Simulation summary

With HSE06, we obtain for the cesium iodide CsI$_{2}$ [No. 139] a calculated E$_{gap}$ of 2.11 eV. Calculations on CeNpSbN2 [I4mm] with HSE06 yield a calculated E$_{gap}$ of 0.00 eV. With HSE06, we obtain for the strontium silver chloride SrAgCl$_{4}$ [No. 59] a calculated E$_{gap}$ of 0.00 eV. Calculations on V$_{2}$SbO$_{6}$ [No. 102] with HSE06 yield a calculated E$_{gap}$ of 1.60 eV. With HSE06, we obtain for La2Pd2O7 [Fd-3m] a calculated E$_{gap}$ of 2.04 eV. With HSE06, we obtain for the strontium zirconium arsenide SrZrAs$_{2}$ [No. 194] a calculated E$_{gap}$ of 0.00 eV. With HSE06, we obtain for Ruddlesden-Popper Sr$_{2}$FeO$_{4}$ a calculated E$_{gap}$ of 0.00 eV. With HSE06, we obtain for the silver gallium tin sulfide Ag$_{2}$GaSnS$_{4}$ [No. 82] a calculated E$_{gap}$ of 0.00 eV. Calculations on Cs4OBr2 [I4/mmm] with HSE06 yield a calculated E$_{gap}$ of 1.76 eV. Calculations on CsMgPuSe3 [Cmcm] with r2SCAN+rVV10 yield a calculated E$_{gap}$ of 1.07 eV. Calculations on C$_{11}$H$_{13}$N$_{3}$O$_{3}$ [No. 2] with HSE06 yield a calculated E$_{gap}$ of 5.01 eV. With r2SCAN+U, we obtain for the strontium calcium chromium fluoride SrCaCrF$_{7}$ [No. 62] a calculated E$_{gap}$ of 4.15 eV. With HSE06, we obtain for C$_{9}$H$_{14}$N$_{2}$O$_{7}$ [No. 4] a calculated E$_{gap}$ of 4.75 eV. Calculations on Ca$_{4}$AsS$_{2}$Cl [No. 139] with HSE06 yield a calculated E$_{gap}$ of 2.23 eV. Calculations on FeAmTeO$_{6}$ [No. 163] with HSE06 yield a calculated E$_{gap}$ of 2.73 eV. With r2SCAN+rVV10, we obtain for the strontium lead telluride SrPb$_{5}$Te$_{6}$ [No. 12] a calculated E$_{gap}$ of 1.36 eV.